Computed values

Si-I, point defect Sc_Si, charge 0, spin 1/2, about Cs symmetry, nucleus: Si with 4 Si at 2.35 to 2.36 Å, 5.56 Å from the atom with the most spin, mean of 3 alike by PBEsol on HSE06 geometries (remark: sensitive to the k-mesh; the isotropic part lacks core polarization) → isotropic ²⁹Si hyperfine coupling a -11.7 MHz, axial ²⁹Si hyperfine coupling b (A∥ = a + 2b) -2.10 MHz
4H-SiC (P63mc), Mg on Si's site next to a vacancy of Si, 4H polytype, charge +1, spin 3/2, on the quasi-cubic site of Si and the quasi-cubic site of Si, about C1 symmetry, nucleus: Si with 4 C at 1.86 to 1.88 Å, 1.86 Å from the atom with the most spin by DD-PBE0 on HSE06 geometries (remark: a state with opposed spins is lower; the ground state is unsure; the isotropic part lacks core polarization) → isotropic ²⁹Si hyperfine coupling a 9.45 MHz, axial ²⁹Si hyperfine coupling b (A∥ = a + 2b) 0.44 MHz